First-principles data

compound  symmetry  system  functional  remark  result
Ce2O2Cl5  Cmmm  -  MS0  -  density of states within about 0.2 eV of the Fermi level 0.735 states/eV per atom
Y3CuSe6  P-1, No. 2  +3% axial strain in the [001] direction  r²SCAN  -  density of states within about 0.2 eV of the Fermi level 0.252 states/eV per atom; energy relative to the unstrained cell 3.973 meV/atom; uniaxial stress, positive in tension 1.420 GPa
Ag5Tl3  C2/m, No. 12  -  HSE  doubtful: the cells may differ in a second way, such as a distortion that only some of them made, so their differences needn't come from the stated change  density of states within about 0.2 eV of the Fermi level 0.235 states/eV per atom
VNi6Si  P4/mmm  -  MS0  -  density of states within about 0.2 eV of the Fermi level 0.692 states/eV per atom
Ti2Co4AlIr  P4/mmm, No. 123  -  DFT-LDA  -  density of states within about 0.2 eV of the Fermi level 0.832 states/eV per atom
Y5CoHg4  P4/mmm, No. 123  under 0.5 GPa pressure  HSE  -  density of states within about 0.2 eV of the Fermi level 0.509 states/eV per atom; spin polarisation near the Fermi level 0.43 %; largest spin moment on one atom 1.813 μB
Sr2IrCd2  C2/m, No. 12  -  GGA-PBEsol  -  density of states within about 0.2 eV of the Fermi level 0.473 states/eV per atom
Hf2Fe2In  P4/mbm, No. 127  -  r²SCAN  -  density of states within about 0.2 eV of the Fermi level 0.623 states/eV per atom; spin polarisation near the Fermi level -6.00 %; largest spin moment on one atom 2.226 μB
Hf2FeN  R-3m, No. 166  -  mBEEF  -  density of states within about 0.2 eV of the Fermi level 0.475 states/eV per atom; mean Fermi velocity 3.227 10⁵ m/s; spin polarisation near the Fermi level 35.09 %; largest spin moment on one atom 2.002 μB
Ti2TaVGe2  Immm, No. 71  -  r²SCAN  -  density of states within about 0.2 eV of the Fermi level 0.502 states/eV per atom; shear modulus (Hill average) 77.20 GPa; Young's modulus (Hill average) 199.6 GPa; Poisson's ratio (Hill average) 0.292; longitudinal speed of sound in a polycrystal 5.651 km/s; transverse speed of sound in a polycrystal 3.061 km/s
WFe2AuN  P4/mmm  -  mBEEF  not the ground state  density of states within about 0.2 eV of the Fermi level 0.596 states/eV per atom; spin polarisation near the Fermi level -53.28 %; largest spin moment on one atom 2.688 μB
CrIr2Sn  Fm-3m, No. 225  -  GGA-PBEsol  -  density of states within about 0.2 eV of the Fermi level 0.712 states/eV per atom; mean Fermi velocity 2.289 10⁵ m/s; spin polarisation near the Fermi level 78.02 %; largest spin moment on one atom 2.974 μB
Hf3Pb  Pm-3n, No. 223  -  GGA-PBEsol  -  density of states within about 0.2 eV of the Fermi level 1.224 states/eV per atom
Sr2ZrAu3Sb4  P-4m2, No. 115  -  HSE  -  density of states within about 0.2 eV of the Fermi level 0.376 states/eV per atom
1T-MnTe2  P-3m1, No. 164  -  rev-vdW-DF2  -  density of states within about 0.2 eV of the Fermi level 0.754 states/eV per atom; mean Fermi velocity 3.711 10⁵ m/s; spin polarisation near the Fermi level -13.32 %; shear modulus (Hill average) 16.27 GPa; Young's modulus (Hill average) 41.91 GPa; elastic constant C11 66.46 GPa
Pr2O3  P-3m1, No. 164  -2.4% equibiaxial strain in (11-20)  GGA-PBEsol  -  density of states within about 0.2 eV of the Fermi level 2.200 states/eV per atom; spin polarisation near the Fermi level 100 %; largest spin moment on one atom 1.854 μB; energy relative to the unstrained cell 9.568 meV/atom; mean in-plane stress, positive in tension -4.481 GPa